First-principles data

Q: What does RPBE//rev-vdW-DF2 give for Rh(acac)3 adsorbed on Rh(211) precovered with 5.6 CO per nm² (1.78 nm² cell, acac: acetylacetonate) (remark: the same calculation in rev-vdW-DF2 missed its lab check on clean surfaces)?
A: The adsorption energy E_ads (negative = bound) is 1.91 eV and the change in adsorption energy relative to the clean surface (positive = weaker binding) is 1.88 eV.

Q: What does rev-vdW-DF2 give for Br adatom on Si-terminated Mo3Si(110) at an Br precoverage of 7.4 nm⁻² (surface cell area 1.35 nm²) (remark: this method missed its lab check on clean surfaces)?
A: The adsorption energy E_ads (negative = bound) is -1.88 eV and the change in adsorption energy relative to the clean surface (positive = weaker binding) is 1.06 eV.

Task: estimate the rev-vdW-DF2 result for TiCpCl3 adsorbed on Si-terminated C54-TiSi2(111) precovered with 13.9 H per nm² (surface cell area 1.36 nm²) (remark: this method missed its lab check on clean surfaces; the surface itself rearranges; may include a further rebuilding of the surface).
Answer: adsorption energy E_ads (negative = bound) -0.57 eV and change in adsorption energy relative to the clean surface (positive = weaker binding) 0.02 eV

Task: estimate the rev-vdW-DF2 result for AlH(N(CH3)2)2 adsorbed on Al/Cu-terminated θ-CuAl2(101) (remark: this method missed its lab check).
Answer: adsorption energy E_ads (negative = bound) -2.34 eV and formation energy w.r.t. Al(s) + CH4(g) + NH3(g) + H2(g) 1.31 eV